Task: estimate the HSE06 hybrid DFT result for Zn$_7$Al (Fm$\bar{3}$m).
Answer: calculated band gap 0.00 eV

Q: What does DFT (PBEsol) give for InAl$_2$B$_2$As$_5$ (R3m)?
A: The calculated band gap is 0.00 eV.

Q: What does SCAN+rVV10 give for LaTiZr$_6$ (P$\bar{6}$m2)?
A: The calculated band gap is 0.00 eV.

Q: What does mBJ give for Ag2AsOF5 (Imm2)?
A: The calculated band gap is 3.74 eV.

Task: estimate the HSE06+D3(BJ) result for Pt$_3$SeS$_3$Te$_2$ (P3m1) (P3m1 ordering, 67% unlike pairs).
Answer: calculated band gap 0.00 eV

Task: estimate the HSE06 hybrid DFT result for double perovskite LiLa$_2$RuO$_6$.
Answer: calculated band gap 2.27 eV

Task: estimate the r2SCAN meta-GGA result for Pb$_2$HfTiO$_6$ (P4/mmm) (P4/mmm ordering, 33% unlike pairs).
Answer: calculated band gap 2.00 eV

Q: What does WC give for CrAlF$_6$ (P4/mmm) (parallel spin configuration)?
A: The calculated band gap is 0.76 eV.

Q: What does HSE06 hybrid DFT give for Sc$_5$RhZn$_4$ (P4/mmm)?
A: The calculated band gap is 0.00 eV.

Q: What does HSE06 hybrid DFT give for BaCuSO (Pmmm) (uniaxial strain ∥ [001]: -0.75%)?
A: The calculated band gap is 0.00 eV.

Q: What does HSE06 hybrid DFT give for Sc$_3$GaAl$_3$P$_7$ (R3m)?
A: The calculated band gap is 1.85 eV.

Task: estimate the HSE06 hybrid DFT result for Ba2WCuO6 (I4/mmm).
Answer: calculated band gap 2.99 eV

Q: What does HSE06 hybrid DFT give for high-temperature BaSiO$_3$ (at 6 gigapascals)?
A: The calculated band gap is 6.75 eV.

As measured, Se (trigonal) has a band gap of 1.8 eV (300 K, direct).
Q: What does rev-vdW-DF2 give for Se (C2/c)?
A: The calculated band gap is 0.66 eV.

Q: What does HSEsol give for CuAgGa$_4$As$_2$Te$_4$ (C222)?
A: The calculated band gap is 0.64 eV.

Q: What does HSE06 hybrid DFT give for In$_3$Al$_3$N$_5$Sb (P3m1)?
A: The calculated band gap is 0.00 eV.

Task: estimate the DFT-LDA result for V$_5$Si (Cmmm) (ε$_{biax}$ = +2% in the (001) plane).
Answer: calculated band gap 0.00 eV

Q: What does PBEsol+DMFT give for MgZrIrCo (F$\bar{4}$3m)?
A: The calculated band gap is 0.00 eV.

Task: estimate the HSE06 hybrid DFT result for Ca$_3$ScAu$_4$ (P4/mmm).
Answer: calculated band gap 0.00 eV

Q: What does HISS give for ErPdAs$_2$ (P4/nmm) (remark: not the ground state)?
A: The calculated band gap is 0.00 eV.

Q: What does DFT (PBEsol) give for TlSnSbBr6 (P312)?
A: The calculated band gap is 1.78 eV.

Q: What does HSE06 hybrid DFT give for HfPtSi (P-62m)?
A: The calculated band gap is 0.00 eV.

Measurements on unstrained ZrS (NaCl type, Fm-3m) find a band gap of 0 eV (a metal, no gap).
Q: What does GFN1-xTB (tight binding) give for ZrS (P4/nmm) (ε$_{biax}$ = +3% in the (110) plane)?
A: The calculated band gap is 0.00 eV.

Q: What does HISS give for Mo$_3$Hg (Pm$\bar{3}$n)?
A: The calculated band gap is 0.00 eV.